First-principles data

[ωB97X-D3(BJ)] gaseous Bi(OtBu)3⁻, doublet, anion of: tris(tert-butoxo)bismuth: shortest Bi-O distance (center to ligand) = 2.118 Å, longest Bi-O distance (center to ligand) = 2.258 Å, smallest O-Bi-O angle = 89 degrees, largest O-Bi-O angle = 163 degrees
[PBE0-D3(BJ)] gaseous Bi(OEt)3: shortest Bi-O distance (centre to ligand) = 2.044 Å, longest Bi-O distance (centre to ligand) = 2.055 Å, intrinsic atomic orbital charge on the central Bi = 1.47 e, Bader charge on the central Bi = 1.81 e